Relaxed structures from a DFT study of Cl on C's site next to Sc on Si's site in SiC (P63mc); 4H polytype, on the C site with 4 Si at 1.89 Å and the Si site with 4 C at 1.88 to 1.89 Å

They can include metastable forms, forms that only their symmetry keeps from distorting, and reference structures, such as a clean host or a free molecule. Many lattices were held, and may come from another functional. Learned potentials proposed many of the starting structures, and made any amorphous part.

A supercell with the defect (79 C, 1 Cl, 1 Sc and 79 Si atoms, charge +2), relaxed in r2SCAN:
160
Lattice="-6.1558 10.6622 0 7.6948 -2.6655 -10.0772 -12.3116 -5.3311 0" pbc="T T T"
Si -3.08 -0.009 -10.076
Cl -10.774 2.665 -8.281
C -6.174 -5.307 -8.198
C -3.052 -5.301 -8.198
C -7.7 -2.668 -8.194
C -4.619 -2.663 -8.194
C 1.517 -2.659 -8.187
C 4.579 -2.662 -8.201
C -1.531 -2.643 -8.186
C -9.221 -0.026 -8.197
C -6.151 0 -8.193
C -3.075 -0.005 -8.184
C 0.003 0.006 -8.185
C 3.077 -0.003 -8.185
C -1.538 2.642 -8.187
C -7.654 2.673 -8.196
C -4.595 2.666 -8.192
C 1.539 2.669 -8.184
C -6.158 5.331 -8.19
C -3.084 5.328 -8.195
C -0.016 5.296 -8.201
Si -0.009 -3.553 -7.555
Si -6.172 -3.514 -7.553
Si -3.06 -3.503 -7.557
Si -7.667 -0.92 -7.553
Si -4.612 -0.888 -7.56
Si -6.099 1.772 -7.553
Si -3.073 1.766 -7.551
Si 3.075 1.775 -7.557
Si -4.62 4.44 -7.557
Si -1.572 4.398 -7.561
Si -3.134 7.101 -7.56
Si -4.613 -5.871 -7.459
Si -1.529 -0.873 -7.543
Si 1.528 -0.882 -7.548
Si 4.603 -0.883 -7.546
Si -8.929 1.608 -7.457
Si 0.004 1.769 -7.546
Si 1.538 4.43 -7.545
Si -7.678 4.453 -7.54
Si -0.308 6.93 -7.461
C -7.689 -6.223 -5.664
C -9.232 -3.552 -5.666
C -6.16 -3.551 -5.662
C -3.083 -3.551 -5.67
C -10.773 -0.88 -5.664
C -7.694 -0.89 -5.662
C -4.624 -0.892 -5.671
C -12.329 1.767 -5.662
C -9.215 1.772 -5.659
C -6.149 1.777 -5.661
C -3.08 1.775 -5.662
C -7.693 4.445 -5.655
C -4.618 4.441 -5.663
C -1.543 4.442 -5.673
C -10.771 4.461 -5.66
C -6.16 7.107 -5.664
C -3.081 7.106 -5.673
C -1.534 -0.882 -5.639
C 1.533 -0.884 -5.642
C 0.001 1.773 -5.641
Si -10.772 2.665 -5.055
Si -6.174 -5.317 -5.017
Si -10.768 -2.66 -5.047
Si -7.698 -2.666 -5.029
Si -4.62 -2.661 -5.034
Si -1.543 -2.668 -5.046
Si -9.231 -0.022 -5.018
Si -6.153 -0.002 -5.033
Si -3.09 -0.003 -5.048
Si 0 0.003 -4.989
Si 3.083 0.002 -5.048
Si -7.666 2.68 -5.014
Si -4.61 2.667 -5.031
Si -1.544 2.669 -5.048
Si -9.21 5.347 -5.018
Si -6.147 5.336 -5.031
Si -3.082 5.329 -5.039
Si -0.005 5.305 -5.021
Si -4.617 7.992 -5.049
Si -1.563 8.007 -5.02
C -9.196 -5.338 -3.175
C -4.621 -2.669 -3.151
C -10.76 -2.63 -3.174
C -6.168 -0.001 -3.152
C -3.115 -0.01 -3.174
C -10.774 2.662 -3.178
C -1.547 2.695 -3.175
C -3.075 5.332 -3.158
C -7.72 7.97 -3.173
C -4.594 7.975 -3.176
C -7.694 -2.664 -3.145
C -12.313 0.001 -3.149
C -9.232 0.011 -3.149
C -13.848 2.664 -3.149
C -7.692 2.668 -3.144
C -4.618 2.666 -3.145
C -12.299 5.329 -3.148
C -9.236 5.322 -3.149
C -6.154 5.33 -3.145
C 0.002 0.001 -3.026
Si -10.652 -4.373 -2.546
Si -7.671 -4.44 -2.512
Si -12.311 -1.777 -2.525
Si -9.22 -1.757 -2.51
Si -6.156 -1.775 -2.515
Si -3.085 -1.781 -2.528
Si -13.854 0.886 -2.518
Si -10.774 0.888 -2.521
Si -7.694 0.894 -2.513
Si -4.641 0.888 -2.515
Si -1.655 0.951 -2.548
Si -9.235 3.547 -2.52
Si -15.386 3.554 -2.526
Si -12.307 3.552 -2.521
Si -6.152 3.557 -2.509
Si -3.086 3.567 -2.516
Si -10.764 6.219 -2.515
Si -7.7 6.199 -2.512
Si -4.607 6.205 -2.516
Si -6.156 8.752 -2.548
C -10.515 -4.295 -0.693
Sc 0.004 0.001 -0.692
C -1.785 1.024 -0.693
C -6.16 8.602 -0.693
C -12.309 -1.78 -0.631
C -6.153 -1.773 -0.622
C -9.203 -1.72 -0.619
C -13.849 0.89 -0.626
C -10.778 0.89 -0.629
C -7.704 0.907 -0.624
C -4.677 0.886 -0.622
C -9.245 3.534 -0.628
C -15.387 3.557 -0.631
C -12.303 3.551 -0.628
C -6.159 3.556 -0.619
C -3.097 3.588 -0.623
C -13.785 6.218 -0.622
C -10.752 6.216 -0.624
C -7.721 6.167 -0.621
C -4.594 6.187 -0.623
C -9.234 8.883 -0.633
Si -7.686 -2.661 -0.006
Si -10.728 -2.619 -0.029
Si -12.313 0.003 -0.012
Si -9.227 0.033 -0.002
Si -6.188 0.004 -0.003
Si -3.139 0.008 -0.033
Si -13.843 2.666 -0.011
Si -7.695 2.671 0
Si -4.625 2.666 -0.005
Si -1.573 2.701 -0.03
Si -15.325 5.345 -0.029
Si -12.277 5.329 -0.005
Si -9.24 5.3 -0.003
Si -6.155 5.326 -0.004
Si -3.076 5.332 -0.008
Si -7.717 7.938 -0.032
Si -10.775 7.993 -0.011
Si -4.601 7.95 -0.029
